Simulation summary

We ran r2SCAN on Mg₂Mn₃CrS₈ [C2/m] and found that its dNN(Mn–S) is 2.34 Å, its dNN(Cr–S) is 2.41 Å and its dNN(Mg–S) is 2.41 Å.
When BaAgGa₂Sn [Imm2] is calculated with r2SCAN, the Ba 5d PDOS at EF (states/eV/Ba atom) is 0.39, the Ag 4d PDOS at EF (states/eV/Ag atom) is 0.065, the Ga 4s PDOS at EF (states/eV/Ga atom) is 0.073, the Ga 4p PDOS at EF (states/eV/Ga atom) is 0.37, the Sn 5s PDOS at EF (states/eV/Sn atom) is 0.052 and the Sn 5p PDOS at EF (states/eV/Sn atom) is 0.41.
We ran r2SCAN on Ca₂ZnN₂ [I4/mmm] and found that its effective mass of holes in the a–b plane is 0.78 mₑ and its effective hole mass along the crystallographic c axis is 4.4 mₑ.
When BaHfPt [P4/nmm] is calculated with r2SCAN, the hyperbolic bandwidth is 0.00 eV and the interband ε2 averaged over 800–2500 nm is 15.
When Mg₂MnF₆ [P4₂/mnm] is calculated with r²SCAN+U shifted to the HSE06 gap, the direct absorption onset at α = 1 μm⁻¹ is 7.13 eV, the computed offset of the absorption onset above the band gap is 1.65 eV, the direct absorption onset at α = 10 μm⁻¹ is 9.39 eV, the α_dir(589 nm) is 0.00 per μm and the ideal solar cell efficiency for a 0.5 μm thick absorber with direct absorption only is 0.0 %.
When AgPd(SO₄)₂ [P-1] is calculated with r2SCAN, the elastic stiffness C45 is 2.2 GPa, the elastic stiffness C46 is 1.4 GPa and the elastic stiffness C56 is 6.2 GPa.
When VNiCuZn [P4mm] is calculated with r2SCAN, the E_f is -0.1 eV per atom.
When LaRhAu [P2₁/c] is calculated with r2SCAN, the E_f is -0.7 eV per atom.
We ran r2SCAN on YFePd₆ [P4/mmm] and found that its site-projected magnetic moment of Y is -0.03 μB and its site-projected magnetic moment of Fe is 3.61 μB.
When Mg₃RuGa₂ [Immm] is calculated with r2SCAN, the bare intraband plasma frequency ħω_p is 4.93 eV, the smallest principal value of unscreened ħω_p is 3.93 eV, the lowest plasmon excitation energy is 13.91 eV, the Q_LSP (−ε′/ε″) at 633 nm is 0.10, the percentage of solar radiation absorbed by an opaque slab is 41 % and the visible light transmittance of a 10 nm film is 30 %.
We ran r2SCAN on Mg₅AgIn [P4/mmm] and found that its number of 4d electrons per silver atom in filled states is 9.9, its band center ε_4d − EF of occupied Ag states is -5.64 eV, its number of 5s electrons per indium atom in filled states is 1.7, its band center ε_5s − EF of occupied In states is -5.56 eV, its number of 5p electrons per indium atom in filled states is 3.6 and its band center ε_5p − EF of occupied In states is -2.53 eV.
When Sr₂Cd(BO₃)₂ [C2/m] is calculated with r2SCAN, the splitting of the top two valence bands is 0.09 eV.
We ran r2SCAN on Nb3Rh2Pt3 [Pmmm] and found that its bare intraband plasma frequency ħω_p is 4.43 eV, its smallest principal value of unscreened ħω_p is 3.88 eV, its lowest plasmon excitation energy is 12.44 eV, its Q_LSP (−ε′/ε″) at 633 nm is 0.06, its percentage of solar radiation absorbed by an opaque slab is 36 % and its visible light transmittance of a 10 nm film is 11 %.
When the 119Sn Mössbauer spectrum of Pt₉SnSb₂ [P2/m] is calculated with r2SCAN, the Sn IS vs. CaSnO₃ or SnO₂ is 1.34 mm/s, the ΔEQ(Sn) is 0.09 mm/s, the principal EFG component Vzz at the Sn site is -1.07 ×10²¹ V/m² and the EFG asymmetry parameter η at the Sn site is 0.44.
When Na₂PtS₂ [Cmc2₁] is calculated with r2SCAN, the effective electron mass in the a direction is 0.28 mₑ, the electron mass parallel to the c-axis is 1.5 mₑ and the conduction-band effective mass along b is 5.3 mₑ.
We ran HSE06 on PuIBrCl [Imm2] and found that its computed VBM–CBM gap is 2.7 eV.